Calculated properties

MS1 gives K3Ag3Os3I2Cl16 (No. 1) (near pair) (remark: doubtful: it includes the strain energy of another functional's geometry) an interaction energy of the pair (negative for attraction) of -0.048 eV.
SCAN gives ordered Ga0.25Al0.75P0.5As0.5 (No. 38) a mean electron effective mass of 0.33 m_e.
HSE06 hybrid DFT predicts that a (010) film of Co2Ge3 (about 10 Å thick, with Al for the outermost Ge) has a calculated band gap of 0.00 eV.
GGA-PBEsol gives the (110) YScN2 surface (No. 141) (9.9-Å-thick slab) an electron affinity of 2.48 eV.
r2SCAN meta-GGA gives a neutral Pt vacancy (site 5 of 5) in Hf3FePt12 (P4/mmm) (32-atom cell) a density of states within about 0.4 eV of the Fermi level of 0.371 states/eV per atom, a spin polarisation near the Fermi level of -16.75 %, a net spin moment of the cell of 9.732 μB and a largest spin moment on one atom of 3.693 μB.
HSE06 hybrid DFT gives the (010) SrAuSbSe3 surface (No. 11) (6.0-Å-thick slab) a calculated smallest direct gap of 1.492 eV.
r2SCAN meta-GGA predicts that BaLaZn4 (No. 191) has a lattice constant a of 4.720 Å and a lattice constant c of 7.907 Å.
r2SCAN meta-GGA gives a Cr dopant on a Ni site (Cr_{Ni}) in L12 MnNi3 (No. 221) (1/24 substitution) (remark: doubtful) a net spin moment of the cell of 45.91 μB.
DFT-LDA predicts that a Te dopant on a P site (Te_{P}) (next to 1 Al and 3 In) in ordered In0.25Al0.75P0.5As0.5 (No. 156) (1/18 substitution) has a calculated widest gap near the Fermi level of 1.402 eV and a calculated gap between filled and empty levels of 0.000 eV.
HSE06 hybrid DFT predicts that the (100) Sn5Se5S surface (No. 12) (6.1-Å-thick slab) has a density of states within about 0.2 eV of the Fermi level of 0.269 states/eV per atom.
HSE06 hybrid DFT predicts that the (110) surface of Fe2Co3Pt5 (P4/mmm) (7.6 Å film) (remark: doubtful: the cells may be in different spin or electronic states, so their differences needn't come from the stated change) has a density of states within about 0.2 eV of the Fermi level of 0.329 states/eV per atom, a spin polarisation near the Fermi level of -30.91 % and a largest spin moment on one atom of 3.553 μB.
HSE06@PBE predicts that the (110) pyrite-type magnesium ditelluride surface (12.4-Å-thick slab) has an ionization energy of 5.25 eV.
HSE06 hybrid DFT predicts that CdZn2Te3 (No. 36) has a formation energy of -0.61 eV/atom.
DFT-LDA gives GaGe2Sb (No. 122) a density of states within about 0.2 eV of the Fermi level of 0.032 states/eV per atom.
N12 gives Fe4CoPd2Ni (P4/mmm) a density of states within about 0.4 eV of the Fermi level of 0.998 states/eV per atom, a spin polarisation near the Fermi level of -44.21 % and a largest spin moment on one atom of 2.615 μB.
r2SCAN+D4 gives neutral interstitial Sb (Sb_{i}) in ordered AlP0.6Sb0.4 (No. 44) (50-atom simulation cell, with respect to the elemental phases) (remark: doubtful: it includes the strain energy of another functional's geometry) a formation energy of 4.07 eV.
rVV10 gives an As dopant on a S site (As_{S}) (site 1 of 2) in ordered ZrS0.5Se1.25Te0.25 (No. 156) (1/6 substitution) a density of states within about 0.4 eV of the Fermi level of 0.254 states/eV per atom.
r2SCAN meta-GGA predicts that a Pd dopant on a Ta site (Pd_{Ta}) (site 2 of 2) in 4Hb-tantalum diselenide (No. 194) (1/12 substitution) (remark: doubtful: it includes the strain energy of another functional's geometry) has a substitution energy of 2.68 eV.
r2SCAN+SOC predicts that the neutral C vacancy (V_{C}) (next to 1 Ge and 3 Si) in Ge6Si5C3 (No. 8) (28-atom simulation cell) has a density of states within about 0.4 eV of the Fermi level of 0.132 states/eV per atom.
GGA-PBEsol predicts that Sr3Lu4O9 (R3) has a formation energy of -3.31 eV/atom.
PET-MAD-S 1.6 (machine-learned potential) gives ZrIr2Si (No. 63) a shear modulus (Hill average) of 75.12 GPa, a Young's modulus (Hill average) of 202.0 GPa, a Poisson's ratio (Hill average) of 0.344, a longitudinal speed of sound in a polycrystal of 4.842 km/s, a transverse speed of sound in a polycrystal of 2.358 km/s and an elastic Debye temperature of 316.5 K.
PET-OMat-S (machine-learned potential) gives Mn6FeCo5 (No. 71) a volume of 11.5 Å³/atom.
DFT-LDA gives the (110) surface of Fe4PtNi (Pmmm) (4.2 Å film) a net magnetic moment of 2.10 μB/atom.
rev-vdW-DF2 gives SnSi7 (P21/m) a density of states within about 0.4 eV of the Fermi level of 0.130 states/eV per atom.